Simulation summary

| Compound | Space group | Case | expt. | Method | E_f [eV/atom] |
|---|---|---|---|---|---|
| Ni6ZnSb | P-6m2, No. 187 | - | - | DFT-r2SCAN | -0.10 |
| Co2VGe | Fm-3m, No. 225 | - | - | DFT-r2SCAN | -0.24 |
| Fe11Pt5 | P4/mmm, No. 123 | - | - | DFT-r2SCAN | -0.20 |
| K2Co3V2O8(OH)2 | C2/m, No. 12 | - | - | r2SCAN+U | -1.88 |
| BaThN2 | R-3m, No. 166 | - | - | r2SCAN+rVV10 | -1.46 |
| HoMoC2 | Pnma, No. 62 | - | - | DFT-r2SCAN | -0.40 |
| Y6FeSb2 | P-62m, No. 189 | - | - | r2SCAN+rVV10 | -0.64 |
| Be15MnS16 | I-43m, No. 217 | - | - | DFT-r2SCAN | -1.20 |
| TiNi3Al2 | P-3m1, No. 164 | - | - | r2SCAN+rVV10 | -0.63 |
| delafossite AgAlO2 | R-3m | - | - | DFT-r2SCAN | -2.19 |
| wurtzite cadmium telluride | - | - | CdTe (zincblende, F-43m): formation enthalpy = -22.1 kcal/mol | DFT-r2SCAN | -0.57 |
| ordered Sn0.2Ge0.8Te0.8Se0.2 | R3m, No. 160 | - | - | vdW-DF-cx | -0.16 |
| La2RhAl4Ge2 | I4/mmm, No. 139 | no spin | - | DFT-r2SCAN | -0.82 |
| cubic barium titanate | - | - | BaTiO3 (P4mm): formation enthalpy = -1653 kJ/mol (298 K) | r2SCAN+rVV10 | -3.48 |
| Hf3V3N | Fd-3m, No. 227 | no spin | - | r2SCAN+rVV10 | -0.62 |
| CsLuZnSe3 | Cmcm, No. 63 | - | - | r2SCAN+rVV10 | -1.62 |
| Li4Pd3Ga | Immm, No. 71 | - | - | DFT-r2SCAN | -0.47 |
| Sc5Se2 | C2/c, No. 15 | - | - | r2SCAN+rVV10 | -0.99 |
| Ti15Sb | P-6m2, No. 187 | no spin | - | DFT-r2SCAN | -0.07 |
| PtZn2Al | P63/mmc, No. 194 | - | - | DFT-r2SCAN | -0.58 |
| Sm2PdO4 | Cmce, No. 64 | - | - | DFT-r2SCAN | -2.85 |
| NbPt2 | Immm, No. 71 | - | - | DFT-r2SCAN | -0.77 |
| Co4Ni | I4/m, No. 87 | - | - | DFT-r2SCAN | 0.01 |
| Zn2ScSbO6 | R3, No. 146 | - | - | DFT-r2SCAN | -2.18 |